Within r2SCAN, W₄TiC₅ [P6̄m2] is found to have a net magnetization of 0.00 μB per atom.
Within r2SCAN+rVV10, the (112) surface of Zn2SiSe4 [I-4] is found to have a surface energy per unit area of 0.68 J/m^2.
Al₄MgAs₄Te [P2₁] was studied in r2SCAN, where its crystallographic density Dx equals 3.76 g/cc and its cohesion energy equals 3.64 eV/atom.
Pb₃AgMg₄ [P4/mmm] was studied in r2SCAN, where its crystallographic density Dx equals 7.25 g/cc, its energy above the convex hull of competing phases equals 63 meV atom⁻¹, its cohesion energy equals 2.36 eV/atom and its density of states at the Fermi level equals 0.35 per eV per atom.
BaLaY4O8 [Amm2] was studied in r2SCAN, where its modulus of elasticity in shear equals 68 GPa and its E-modulus equals 174 GPa.
Within r2SCAN+rVV10, VAg₂CsS₄ [Ama2] is found to have a net magnetization of 0.00 μB per atom.
A neutral vacant Ga site in ordered Ga₀.₅Al₀.₅S [C2/c] was studied in r2SCAN+rVV10, where its total magnetic moment change ΔM upon vacancy formation equals 0.00 μB.
The (210) surface of SnAu₂BaSe₄ [P422] was studied in r2SCAN, where its surface energy per unit area equals 0.32 J/m^2.
MoMg₃O₆ [R3] (ion: Li, by: interstitial, directions: 1) was studied in r2SCAN (on a learned potential's structures, which DFT didn't relax again where its forces were small, with any size correction from that potential's own relaxations), where its lithium interstitial migration energy along the most favorable pathway equals 0.98 eV.
PtCd₂₁Se₂₂ [P1̄] was studied in HSE06, where its theoretical VBM–CBM gap equals 0.93 eV.
CoFeAs [F4̄3m] was studied in r2SCAN, where its crystallographic density Dx equals 7.61 g/cc, its energy above the convex hull of competing phases equals 87 meV atom⁻¹, its cohesion energy equals 4.23 eV/atom and its density of states at the Fermi level equals 0.24 per eV per atom.
HgNbTa [P4/nmm] was studied in r2SCAN (remark: the magnetic order is undecided), where its net magnetization equals 0.15 μB per atom.
Within r2SCAN+U, the (110) surface of Al₄NiGeO₉ [P1̄] is found to have a surface energy per unit area of 1.71 J/m^2.
Within r2SCAN, NaNb2O4 [Pnnm] is found to have a net magnetization of 0.00 μB per atom.
Within G₀W₀@r2SCAN, Y2MgGeO6 [P21/c] is found to have a bandgap calculated with G0W0 of 7.52 eV.
Zn₄Ac₆O₁₃ [Cm] was studied in r2SCAN+U, where its modulus of elasticity in shear equals 49 GPa and its E-modulus equals 127 GPa.
Within HSEsol, AgYBr₄ [Cmmm] is found to have a theoretical VBM–CBM gap of 3.16 eV.
ULa₂SrO₇ [Cmcm] was studied in PBE0, where its net magnetization equals 0.00 μB per atom.
AlFe₂Si [Fm3̄m] was studied in r2SCAN, where its heat of formation equals -0.25 eV/atom.
The (001) surface of TaSr₂LiO₅ [Imma] was studied in r2SCAN (remark: perhaps lowered by a distortion), where its surface energy per unit area equals 0.88 J/m^2.
Within r2SCAN, Na₃OI [Pm3̄m] is found to have a heat of formation of -1.43 eV/atom.
Within r2SCAN+rVV10, Sn₂AlCuP₄ [Pmn2₁] is found to have a net magnetization of 0.00 μB per atom.
Within an estimate of Ce³⁺'s light (r2SCAN+U ΔSCF and a learned potential's force constants, scaled to measurement), LuBa₂H₃O₂ [Cccm] is found to have an estimated Ce³⁺ 5d–4f photoluminescence (PL) energy of 1.78 eV.
Within r2SCAN, Sc₆Sb₃N₅ [P3̄m1] is found to have a heat of formation of -1.61 eV/atom.
Within RPBE, the (10-10) surface of ThCu2Zn3 [P6/mmm] is found to have a RPBE ΔE_ads(*N) of -2.09 eV.
Within r2SCAN, the (331) surface of GaOsSc₂ [Fm3̄m] is found to have a work function Φ of 3.71 eV.
Within r2SCAN, against HSE06's band edges, Be on Al's site in ScAlTiO5 [Pnma] is found to have an acceptor level position above Ev of 1.98 eV and a deepest defect level measured from the nearest band edge of 1.98 eV.
Within r2SCAN+rVV10, Ge3Si [P-4m2] is found to have a heat of formation of 0.01 eV/atom.
SnMg₃₀Se₃₂ [Pm3̄m] was studied in r2SCAN+rVV10, where its volume equals 20.8 Å³ per atom.
Within r2SCAN+rVV10, the (011̄4) surface of Sn₂Ca₃GeTe₆ [P3̄m1] is found to have an IP of 4.37 eV.
The (122) surface of CoFeTaTiAs₂ [Pmn2₁] (spin-paired calculation) was studied in r2SCAN (remark: may be polar), where its surface energy per unit area equals 2.31 J/m^2.
defect chalcopyrite zinc indium selenide was studied in HSE06, where its theoretical minimum direct band gap equals 1.95 eV and its theoretical fundamental gap including spin–orbit effects equals 1.80 eV. As measured, it has a smallest direct gap of 1.82 eV (thiogallate, 300 K, optical) and a band gap of 1.82 eV (defect chalcopyrite, 298 K).